Simulation summary

rhombohedral Hf$_{2}$Ta$_{3}$Pt (R-3m) (using the Hf$_{2}$V$_{3}$Pt cell parameters) was studied in LDA, where its D(E) averaged from about 0.2 eV below to about 0.2 eV above E$_{F}$ equals 0.611 states/eV per atom.